Ag2Cu3Al5 [No. 8] by PET-OMat-S (machine-learned potential) => shear modulus (Hill average) 41.60 GPa, Young's modulus (Hill average) 109.0 GPa, Poisson's ratio (Hill average) 0.310